Simulation summary

* Rh(cyclo[CH2CHCHCHCHCH])(MeCp) adsorbed on Rh(100): r²SCAN+rVV10//rev-vdW-DF2 (remark: the same calculation in rev-vdW-DF2 missed its lab check; a bond is so stretched that an adsorbate may be little more than its pieces) E_f [reference phases: Rh(s), CH4(g), H2(g)] 9.72 eV
* Al(C2H5)2Cp adsorbed on Al-terminated D023-ZrAl3(110): optB88-vdW//rev-vdW-DF2 (remark: the same calculation in rev-vdW-DF2 missed its lab check; some starts fell apart, so it may be short-lived) formation energy (against Al(C2H5)2Cp(g)) -1.41 eV, E_f [reference phases: Al(s), CH4(g), H2(g)] 7.00 eV
* NH2 adsorbed on Mo(321) precovered with 3.6 N(CH3)2 per nm², 1.11 nm² cell: optB88-vdW//rev-vdW-DF2 (remark: the same calculation in rev-vdW-DF2 missed its lab check on clean surfaces) E_form using NH3 gas and H2 gas as references -1.22 eV, weakening of adsorption relative to the clean surface (positive if weaker) 0.53 eV
* H adatom on the Ir(211) surface with an initial CO areal density of 7.3 nm⁻², in-plane cell area 1.09 nm²: r²SCAN+rVV10//rev-vdW-DF2 (remark: the same calculation in rev-vdW-DF2 missed its lab check on clean surfaces; the layer rearranges into a lower form than its reference) H2(g)-referenced formation energy -0.66 eV, weakening of adsorption relative to the clean surface (positive if weaker) 0.25 eV
* Al(C2H5)2Cp adsorbed on Al/Cu-terminated θ-CuAl2(101): r²SCAN+rVV10//rev-vdW-DF2 (remark: the same calculation in rev-vdW-DF2 missed its lab check) formation energy (against Al(C2H5)2Cp(g)) -1.56 eV, E_f [reference phases: Al(s), CH4(g), H2(g)] 8.11 eV
* near-interfacial C_i defect in the SiO2-on-4H-SiC(1-100) structure, 2.4 Å into the 4H-SiC from interface 1, bonded to 1 C + 2 Si at charge +2, bonded to 1 C + 3 Si at charge -2, Fermi level at the VBM of 4H-SiC, against graphite: r²SCAN (remark: one site in one model; the defect moves or rebonds away from this site; not checked against measurements) formation energy of the 0 charge state 5.86 eV
* H interstitial near the amorphous Al2O3/amorphous Si3N4 interface, depth of 3.8 Å in amorphous Si3N4 from interface 2, 1 N neighbor(s) in charge state +1, 1 Si neighbor(s) in charge state -1, E_F = E_VBM of a-Si3N4, referenced to molecular H2: HISS (remark: one site in one model; not checked against measurements) formation energy of the +1 charge state -2.60 eV